Computed values

At the a learned potential, in random cells that it relaxed and DFT didn't level, V33Cr3B16As6 (I4) (pair: Cr V) shows an ordering energy ΔE_ord from a machine-learned interatomic potential, in cells optimised with that potential and not with DFT of 12 meV atom⁻¹.